First-principles data

Task: estimate the PBE result for a neutral Rh vacancy in HfRh3 (Pm-3m) (32-atom cell).
Answer: density of electronic states g(E) within roughly 0.4 eV on either side of the Fermi level 0.981 states/eV per atom

Task: estimate the PBEsol result for wurtzite MgTe(10-10) surface (thickness t = 4.0 Å).
Answer: VBM depth below vacuum 5.84 eV

Task: estimate the PBE result for a (11-20) film of LiPt (about 8 Å thick).
Answer: work function 3.82 eV

Task: estimate the PBE+D3 result for Mg2AsI(11-20) surface (#160) (thickness t = 11.2 Å).
Answer: EA 3.77 eV

Q: What does LDA give for neutral titanium on the hafnium site (Ti_Hf) in HfTi2N2O (#107) (30-atom host supercell)?
A: The average nearest-neighbor outward relaxation at the defect site is -0.035 Å and the maximum atomic displacement in the host lattice is 0.072 Å.

Task: estimate the PBE result for ordered Cd0.5Zn0.5S(11-20) surface (#156) (thickness t = 5.9 Å).
Answer: γ_surf 0.32 J m⁻²

Task: estimate the WC result for diamond-cubic Ge(111) surface (#227) (H-passivated thin film, t = 9.8 Å) (remark: doubtful: it includes the strain energy of another functional's geometry).
Answer: E_surf with the bulk solid and H2 molecules as reference states 0.334 J m⁻²

Task: estimate the r2SCAN+D3(BJ) result for In substituting for Sn (site 2 of 3) in SnWO5 (Cm) (1 in 6).
Answer: total magnetization of the cell 1 μ_B and maximum local spin moment 0.827 μ_B